Computed values

Calculations on an Al atom (bonded to C and 2 Cl, and to Ru of the surface) of intact adsorbed AlMeCl2 on Ru(0001), with a full layer of H in fcc hollows (coverage 0.99 per nm²) with r²SCAN+rVV10 yield a bond length Al-C of 1.94 Å, a bond length Al-Cl of 2.14 Å, a bond length Al-Ru (to the surface) of 3.00 Å and a height above the adsorbate-free surface's top heavy atom of 3.1 Å.